Cl adsorbed on clean Cu(100), coverage 1.0 nm⁻², 1.01 nm² surface cell by r²SCAN+rVV10 (remark: from a provisional projection) -> ICOHP_avg,before of retained Cu–Cu back bonds for surface Cu that ends up bonded to 1 added Cl -0.91 eV, ⟨ICOHP⟩ of intact Cu–Cu backbonds, after modification, surface Cu with 1 added Cl -0.85 eV
GaN (space group No. 186), WZ structure, constant hydrostatic P = 8 GPa, (0001)[1-100] shear loading, other σij relaxed, stress and strain referenced to the unsheared crystal at P by PBEsol (remark: not checked against measurements) -> ideal shear strength (first maximum of the true stress) 18.9 GPa, engineering shear strain at peak shear stress 31.5 %
bare Ru(0001) surface, reaction HfCpCl3 → C5H4Cl3Hf* + H* (by C-H scission; HfCpCl3 = trichloro(cyclopentadienyl)hafnium) at a full inhibitor layer of butanethiol (bound by BuSH → C4H9S* + ½ H2; 5.7 per nm²), lateral cell area 1.57 nm², under 10 Pa of gas by transition-state theory on rev-vdW-DF2//r²SCAN+rVV10 (remark: not checked against measurements; from a constrained structure, not a true saddle; the inhibitors move aside, over an unknown barrier; with estimated vibrations) -> decadic logarithm of the rate coefficient in s⁻¹ for reaction out of the adsorbed state at 250 °C -41.6
pristine AlN (10-10) facet, C atom (bonded to H and 2 C; one of 5 alike) of intact adsorbed aniline, 1.08 nm⁻² coverage by PBEsol ΔSCF on r²SCAN+rVV10 geometries (remark: its lab check passed, but had no case like this) -> C 1s core ionization energy (relative to the vacuum level of the surface with no adsorbate, calibrated using one experimental peak) 290.33 eV
surface of amorphous Al2O3, initially clean, with HF adsorbed at an areal density of 0.9 nm⁻², 1.11 nm² surface cell by r²SCAN+rVV10 (remark: a rebuilt layer, which a real surface needn't reach; from a provisional projection; one patch of a glass that a learned potential made) -> mean H-O ICOHP for added H bonded to 1 O -9.24 eV, ICOBI bond index of the H–O bonds, averaged over added H with O coordination number 1 0.80
OSiO on Si-terminated MnP-type RhSi(011), axes b < a < c by rev-vdW-DF2 -> minimum bond length from adsorbed-species oxygen to surface silicon 1.72 Å, minimum bond length from adsorbed-species silicon to surface rhodium 2.29 Å, minimum Si-Si bond length between adsorbate and surface 2.53 Å, longest O-Si bond length in the adsorbate 1.67 Å
an isolated pair of neutral Ge and In atoms, lowest electronic state found, classical scattering by the repulsive part of the potential, by centre-of-mass energy by scalar-relativistic Hartree-Fock (remark: not checked against measurements; the basis may hold a barely bound electron too tightly) -> MTCS at 3000 eV 0.846 Å²
transition state of the gas-phase abstraction Ru(CH2CHCHCH2)(PhEt) + OH → Ru(cyclo[C(CHCH3)CHCHCHCHCH])(CH2CHCHCH2) + H2O, doublet path; PhEt: ethylbenzene by ωB97X-D3(BJ) -> distance between the C and H atoms of the bond being broken 1.40 Å, C-H Mayer bond order (breaking bond) 0.49, bond-forming O···H distance 1.25 Å, Mayer's bond order for the nascent oxygen-hydrogen bond 0.45